Computed values

* Nb2Se3 in P21/m, (010) surface, 5.2 Å film: PBE mean nearest-neighbor separation 2.534 Å, film thickness t from the outermost nuclear positions 4.394 Å, min. internuclear distance 2.486 Å
* NaMoSO in R3m, (11-20) surface, 4.6 Å film: PBEsol mean nearest-neighbor separation 2.147 Å, film thickness t from the outermost nuclear positions 4.354 Å, min. internuclear distance 1.912 Å
* Zr4S4Te3Se, 2D slab: PBEsol mean nearest-neighbor separation 2.633 Å, average distance between Se and its 3 nearest neighbours 2.687 Å, average distance between Te and its 3 nearest neighbours 2.912 Å
* rocksalt TiC(001) slab, slab thickness = 6.4 Å: PBEsol mean nearest-neighbor separation 2.111 Å, film thickness t from the outermost nuclear positions 4.342 Å, min. internuclear distance 2.074 Å